* orthorhombic MoPd (Pmma, no. 51): r2SCAN polycrystalline shear wave velocity 3.013 km/s, Debye temperature from elastic constants 407.0 K
* monoclinic ordered K₂PdTe₀.₅Se₁.₅ (Cm, no. 8): PBEsol polycrystalline shear wave velocity 1.754 km/s, Debye temperature from elastic constants 192.5 K
* Al3GaTe4 (Pm-3m): PET-MAD-S 1.6 (machine-learned potential) polycrystalline shear wave velocity 2.542 km/s, Debye temperature from elastic constants 288.8 K
* monoclinic Fr₂Ag₅AuS₄ (C2/m, no. 12): PET-MAD-S 1.6 (machine-learned potential) (remark: doubtful: it relaxed to a cell whose proportions differ from the given one's by over 8%) polycrystalline shear wave velocity 1.128 km/s, Debye temperature from elastic constants 117.9 K
* orthorhombic BaCu₂In (Pmma, no. 51): PBEsol polycrystalline shear wave velocity 1.693 km/s, Debye temperature from elastic constants 199.6 K
* RuPt3 (Pm-3m): r2SCAN polycrystalline shear wave velocity 2.429 km/s, Debye temperature from elastic constants 329.6 K
* cubic ordered TiPtSi₀.₂₅Ge₀.₇₅ (P-43m, no. 215): PET-OMAD-S (machine-learned potential) polycrystalline shear wave velocity 2.493 km/s, Debye temperature from elastic constants 323.0 K
* In2Al5As4P3 (R3m): PBEsol polycrystalline shear wave velocity 3.114 km/s, Debye temperature from elastic constants 362.2 K
* cubic Be₄SO₃ (P-43m, no. 215): HSE06 polycrystalline shear wave velocity 6.572 km/s, Debye temperature from elastic constants 1059 K
* monoclinic ordered CdS₀.₅Se₀.₂₅Te₀.₂₅ (Cm, no. 8): r2SCAN polycrystalline shear wave velocity 1.697 km/s, Debye temperature from elastic constants 186.3 K
* monoclinic GaB₃As₂PSb (Cm, no. 8): LDA polycrystalline shear wave velocity 4.060 km/s, Debye temperature from elastic constants 531.2 K
* rhombohedral ordered Ga₀.₂Al₀.₈Sb (R3m, no. 160): PBEsol polycrystalline shear wave velocity 2.560 km/s, Debye temperature from elastic constants 275.8 K
* orthorhombic CSi₉ (Imm2, no. 44): r2SCAN polycrystalline shear wave velocity 5.633 km/s, Debye temperature from elastic constants 709.3 K
* trigonal Al₆As₅Sb (P3m1, no. 156): PBEsol polycrystalline shear wave velocity 3.119 km/s, Debye temperature from elastic constants 358.6 K
* orthorhombic GaAl₂PAs₂ (Imm2, no. 44): PBEsol polycrystalline shear wave velocity 3.344 km/s, Debye temperature from elastic constants 395.2 K
* orthorhombic Sc₃ZrTi₂Co₆ (Cmmm, no. 65): PET-OMat-S (machine-learned potential) polycrystalline shear wave velocity 2.860 km/s, Debye temperature from elastic constants 388.1 K
* monoclinic NiCuAg₃ (Cm, no. 8): EAM (force field) polycrystalline shear wave velocity 1.838 km/s, Debye temperature from elastic constants 248.8 K
* tetragonal Sr₄Ir₄AlSnSi₂ (I4mm, no. 107): MACE-MPA-0 (machine-learned potential) polycrystalline shear wave velocity 2.038 km/s, Debye temperature from elastic constants 230.4 K
* B33 HfNi (Cmcm): PBEsol polycrystalline shear wave velocity 1.659 km/s, Debye temperature from elastic constants 223.7 K
* monoclinic CuInTeS (Cc, no. 9): PBEsol polycrystalline shear wave velocity 2.028 km/s, Debye temperature from elastic constants 232.2 K
* triclinic AgCuIn₂Se₂S₂ (P1, no. 1): MACE-MPA-0 (machine-learned potential) polycrystalline shear wave velocity 1.736 km/s, Debye temperature from elastic constants 198.3 K
* orthorhombic YIn₂Ga₂N₅ (Imm2, no. 44): PBEsol polycrystalline shear wave velocity 2.684 km/s, Debye temperature from elastic constants 371.9 K
* Ti3Ru (Immm): PBEsol polycrystalline shear wave velocity 3.417 km/s, Debye temperature from elastic constants 457.9 K
* orthorhombic ordered Hg₀.₂₅Mg₀.₇₅Te₀.₅Se₀.₅ (Cmm2, no. 35): MACE-MPA-0 (machine-learned potential) polycrystalline shear wave velocity 1.789 km/s, Debye temperature from elastic constants 189.0 K
* tetragonal BaSr₂SnO (P4/mmm, no. 123): LDA polycrystalline shear wave velocity 2.554 km/s, Debye temperature from elastic constants 279.1 K
* monoclinic ordered Zr₁.₅Ti₀.₅ZnN (Pm, no. 6): PET-OMat-S (machine-learned potential) polycrystalline shear wave velocity 3.330 km/s, Debye temperature from elastic constants 441.6 K
* ScTi5Ru2Al4 (I4mm): SevenNet-0 (machine-learned potential) polycrystalline shear wave velocity 2.089 km/s, Debye temperature from elastic constants 278.3 K
* monoclinic Zn₆Ta₃VO₁₆ (Cm, no. 8): PBEsol polycrystalline shear wave velocity 2.475 km/s, Debye temperature from elastic constants 363.3 K
* orthorhombic LuSbO₄ (Cmmm, no. 65): LDA polycrystalline shear wave velocity 3.325 km/s, Debye temperature from elastic constants 477.5 K
* monoclinic ordered Hf₀.₇₅Zr₁.₂₅S (Cm, no. 8): PET-OMat-S (machine-learned potential) polycrystalline shear wave velocity 2.791 km/s, Debye temperature from elastic constants 341.8 K
* cubic LaY₃P₄ (Pm-3m, no. 221): PBEsol polycrystalline shear wave velocity 3.464 km/s, Debye temperature from elastic constants 400.5 K
* orthorhombic Cs₂PdS₂ (Immm, no. 71): PBEsol polycrystalline shear wave velocity 1.714 km/s, Debye temperature from elastic constants 188.0 K